Within r²SCAN+rVV10, the band of the O-C stretch of CH2 bonded to C and O (the highest in wavenumber of 3 such; one mode per cell) at the reacting site after the step O-H* + Hf(OEt)4 → O-Hf(OEt)3* + EtOH on α-cristobalite SiO2(101) surface with 4.9 single silanol groups per nm² (1.6 nm² cell) (remark: not checked against measurements; the product may have lower forms) is found to have an out-of-plane IR intensity per cell of 1.8 km/mol.